r²SCAN gives a missing O atom (VO) in cubic scandium oxide (Ia-3) (μ_tot(q = 0) = 0 μB, μ_tot(q = -1) = 1 μB) (remark: one charge would lose its carrier to a band; from an extrapolated curve; such barriers missed their lab check, and real ones can be far lower) a Marcus capture barrier (electron capture at charge 0) of 0.21 eV. HSE06 gives Ni on Ga's site in zinc-blende GaP (F-43m) (net spin 3 μB at charge 0 and 2 μB at charge -1) (remark: such barriers missed their lab check, and real ones can be far lower) a Marcus capture barrier (hole capture at charge -1) of 0.04 eV. DD-r2SCAN gives the Li-C pair (Li_i–C_O) in low quartz (silica) (total magnetic moment 1 μB for q = +2 and 2 μB for q = +1, metastable configuration at q = +1) (remark: one charge is never the lowest (negative U); the pair isn't bound at some charges; other motions may carry the capture; one vibration describes it poorly; the carrier changes its orbital on the way; such barriers missed their lab check, and real ones can be far lower) a Marcus capture barrier (hole capture at charge +1) of 0.46 eV. HISS gives N replacing O (NO) in theta-alumina (3-fold Al-coordinated O site, mean distance 1.83 Å, total magnetic moment 1 μB for q = +2 and 0 μB for q = +1, metastable configuration for q = +1) (remark: such barriers missed their lab check, and real ones can be far lower) a Marcus capture barrier (electron capture at charge +2) of 1.43 eV, a classical capture barrier from the configuration-coordinate curves (hole capture at charge +1) of 0.00 eV and a Marcus capture barrier (hole capture at charge +1) of 0.01 eV.